Calculated properties

DFT (PBEsol) run on Ta2Nb4C3 (space group P-3m1, no. 164), ε_[1-100] = -1.5%, uniaxial (remark: doubtful) finished: near-Fermi-level density of states (DOS, window half-width ≈ 0.2 eV) = 0.340 states/eV per atom
LDA (VWN) run on TaN (space group P63/mmc) finished: near-Fermi-level density of states (DOS, window half-width ≈ 0.2 eV) = 0.172 states/eV per atom, average Fermi velocity = 4.382 10⁵ m/s
DFT (r2SCAN) run on ZrNbN2 (space group P-6m2, no. 187) finished: near-Fermi-level density of states (DOS, window half-width ≈ 0.2 eV) = 0.376 states/eV per atom, average Fermi velocity = 4.267 10⁵ m/s
DFT (PBEsol) run on VOBr, free-standing 2D crystal, biaxial in-plane strain ε = +1% finished: near-Fermi-level density of states (DOS, window half-width ≈ 0.2 eV) = 0.788 states/eV per atom, near-EF spin polarization = 99.10 %, largest local magnetic moment (spin contribution) = 1.489 μ_B, strain energy Es = 2.115 meV/atom, average in-plane stress σ2D (+ tensile, − compressive) = 1.596 N/m